Simulation summary

formula; space group; method; remark; result
RbLiPbO3; P21/m; r2SCAN shifted to the HSE06 gap; -; "refractive index at long wavelengths 1.92; electronic permittivity 3.68; refractive index at 589 nm 2.00; birefringence at long wavelengths 0.146; birefringence at 589 nm 0.165; Abbe number 13"
CsMgScI6; P312; r2SCAN+rVV10 shifted to the HSE06 gap; -; "refractive index at long wavelengths 1.91; electronic permittivity 3.65; refractive index at 589 nm 1.99; birefringence at long wavelengths 0.031; birefringence at 589 nm 0.046; Abbe number 15"
Fr3NbF7; Cm; r2SCAN shifted to the HSE06 gap; -; "refractive index at long wavelengths 1.54; electronic permittivity 2.37; refractive index at 589 nm 1.55; birefringence at long wavelengths 0.010; birefringence at 589 nm 0.012; onset of direct absorption at 1 per μm 7.36 eV"
NaPaTiO5; C2/c; r2SCAN shifted to the HSE06 gap; -; "refractive index at long wavelengths 1.85; electronic permittivity 3.41; refractive index at 589 nm 1.88; birefringence at long wavelengths 0.031; birefringence at 589 nm 0.033; Abbe number 34"
TmAuSn; F-43m; r2SCAN shifted to the HSE06 gap; 4f levels left out; "refractive index at long wavelengths 4.14; electronic permittivity 17.2; refractive index at 589 nm 5.46; onset of direct absorption at 1 per μm 1.49 eV; computed onset above band gap 1.31 eV; onset of direct absorption at 10 per μm 1.72 eV"
C26H6F10N2; P-1; r2SCAN+rVV10 shifted to the HSE06 gap; -; "refractive index at long wavelengths 1.91; electronic permittivity 3.63; refractive index at 589 nm 2.03; birefringence at long wavelengths 0.851; birefringence at 589 nm 1.065; onset of direct absorption at 1 per μm 3.53 eV"
HgCdF6; R-3; r2SCAN shifted to the HSE06 gap; -; "refractive index at long wavelengths 2.12; electronic permittivity 4.51; refractive index at 589 nm 2.79; birefringence at long wavelengths 0.154; birefringence at 589 nm 0.478; onset of direct absorption at 1 per μm 2.19 eV"
Ag2IrF7; C2/c; r2SCAN shifted to the HSE06 gap; -; "refractive index at long wavelengths 1.95; electronic permittivity 3.79; refractive index at 589 nm 2.10; birefringence at long wavelengths 0.245; birefringence at 589 nm 0.388; onset of direct absorption at 1 per μm 2.57 eV"